Task: estimate the RPBE result for Sb-doped Σ13 (320)[001] symmetric tilt grain boundary in fcc Cu (one solute per 0.69 nm² of boundary area) (remark: the same calculation in r2SCAN missed its lab check).
Answer: segregation energy from a substitutional site in bulk Cu (negative if bound) (most stable site) -0.81 eV